Computed values

formula  space group  case  functional  result
YbMn2Ge2  I4/mmm  (100) surface, 7.8 Å film  PBEsol+SOC  work function φ 4.06 eV
elpasolite Rb2NaCuF6  -  zinc replacing copper (Zn_Cu), sublattice concentration 1/4  PBEsol+U+D3  M_tot per cell 5 μB; highest spin moment of any atom 1.116 μB